Computed values

Ga5In2Mg5 (C2/m) / DFT-r2SCAN / nearest neighbours (Ga–Ga) 2.69 Å / nearest neighbours (Mg–Ga) 2.90 Å / nearest neighbours (Mg–In) 2.96 Å
Au17Ba2 (R-3m) / DFT-r2SCAN / volume 20 Å³/atom
CsBaPuO4 (I4mm) / DFT-r2SCAN / energy above hull 18 meV/atom / cohesive energy 5.30 eV/atom / density 7.02 g/cm³ / formation energy with spin-orbit coupling -2.868 eV/atom
Zn2Te3O8 (C2/c) / DFT-r2SCAN / hole mass (at 10° from [10−1]) 3.7 m_e / hole mass (along b) 5.5 m_e / hole mass (at 14° from [101]) 10 m_e
Ag5Ba2Ga3 (P-4m2) / DFT-r2SCAN / width of hyperbolic range 0.00 eV / mean interband ε2 from 800 to 2500 nm 39
Ba4Ir3LuO12 (R-3m) / DFT-HSE06 / calculated least direct gap 0.76 eV
Ag3In (C2/m) / DFT-r2SCAN / resistivity times mean free path along worst axis 11.1 ×10⁻¹⁶ Ω m²
As4Li5Si2 (C2/m) / DFT-r2SCAN / absorption of a small sphere in water (400 to 700 nm) 3.9 μm²/μm³ / absorption of a small sphere in water (700 to 1350 nm) 8.7 μm²/μm³
AlFeSi (I4mm) / DFT-r2SCAN (remark: metallic, and in good metals electrons carry most of the heat) / bulk over shear modulus 1.57 / longitudinal sound speed 7.73 km/s / transverse sound speed 4.54 km/s / mean sound speed 5.03 km/s / Debye temperature 653 K / minimum lattice thermal conductivity 1.8 W/(m K)
Mg2Mn3O8 (R-3m) / r²SCAN+U / net magnetic moment 0.7 μB/atom
HfO8P2Sr (P-3) / DFT-r2SCAN / electron mass (in the ab plane) 1.0 m_e / electron mass (along c) 1.2 m_e
CsF5SbTl (Cmcm) / r²SCAN shifted to the HSE06 gap / onset of direct absorption at 1 per μm 5.36 eV / calculated onset above band gap 0.01 eV / onset of direct absorption at 10 per μm 5.79 eV / direct absorption at 589 nm 0.00 per μm / efficiency of an ideal solar cell 0.5 μm thick by direct absorption 0.0 %
PtS2 (P21/c) / r²SCAN+rVV10 shifted to the HSE06 gap / refractive index at 589 nm (nearly perpendicular to the bc plane) 2.60 / refractive index at 589 nm (at 3° from c) 3.62 / refractive index at 589 nm (along b) 3.64
C3N6Nd2 (C2/m) / r²SCAN shifted to the HSE06 gap (remark: 4f levels left out) / onset of direct absorption at 1 per μm 3.69 eV / calculated onset above band gap 0.12 eV / onset of direct absorption at 10 per μm 4.60 eV / direct absorption at 589 nm 0.00 per μm / efficiency of an ideal solar cell 0.5 μm thick by direct absorption 0.6 %
C10H12CdN10O12 (P-1) / r²SCAN+rVV10 / formation energy -0.5 eV/atom
Ca2Ga4GeZn3 (P-4m2) / DFT-r2SCAN / resistivity times mean free path along worst axis 110 ×10⁻¹⁶ Ω m²